Simulation summary

At the DFT-PBEsol level, ordered Mg0.5Hg0.5Te in #122 (at 2 GPa) shows a volume of 32 Å³ per atom. At the DFT-HSE06 level, Mg2Rh in #15 shows an elastic Debye temperature of 306.6 K. According to BEEF-vdW, Sc4P3Se in #221 has a density of states within about 0.2 eV of the Fermi level of 0.220 states/eV per atom, a shear modulus (Hill average) of 64.50 GPa, a Young's modulus (Hill average) of 157.1 GPa, an elastic constant C11 of 212.7 GPa, an elastic constant C12 of 32.87 GPa and an elastic constant C44 of 51.52 GPa. According to DFT-r2SCAN, Y3Sc2InN6 in #12 (remark: without LO-TO splitting) has a highest zone-center phonon frequency of 599 cm⁻¹.